First-principles data

r2SCAN+rVV10 run on Si(100)-(2×1), with one Cl on each dimer atom, reaction MoCl5 → MoCl4(Cl)* + Cl* (in which the surface's Si-Cl bond parts, with what it took from the surface in brackets), 1.18 nm² cell finished: Cl–Si separation at the saddle point for the bond that forms = 2.64 Å, Si–Cl separation at the saddle point for the bond that breaks = 2.25 Å, lower bound on the magnitude of the imaginary vibrational frequency at the transition state = 85 cm-1, zero-point correction to the activation energy measured from the separated reactants = 0.01 eV